At the r2SCAN ΔSCF on r2SCAN+rVV10 geometries level, a surface Ru atom (bonded to O and 9 Ru, and to C of the adsorbate; 1.1 Å below the adsorbate-free surface's top heavy atom) beside the adsorbed product of the step RuCp2 → C10H9Ru* + H* (RuCp2 dissociates at a C-H bond of a ring) on Ru(0001), with a quarter layer of O in hcp hollows (2×2) (coverage 0.99 per nm²) (remark: its lab check passed, but had no case like this; the product may have lower forms) shows a Ru 3d5/2 binding energy (referenced to the Fermi level, calibrated to one measured line) of 280.16 eV, a Ru 3d5/2 chemical shift referenced to the substrate's own Ru 3d5/2 line of 0.17 eV, a Ru 3d5/2 initial-state shift vs. the substrate line of 0.22 eV and a final-state component of the Ru 3d5/2 CLS (referenced to the substrate line) of -0.05 eV.